a free-standing (111) slab of monoclinic (P21/c) ZrO2 with 5 cation layers (biaxial strain ε = -1.5%, bare surfaces) was studied in r2SCAN+rVV10 (remark: not checked against measurements), where its effective coordination number in cation layer 1 from the surface, averaged over both faces equals 5.6, its effective coordination number in cation layer 2 from the surface, averaged over both faces equals 6.7 and its effective coordination number in cation layer 3 from the surface, averaged over both faces equals 6.7.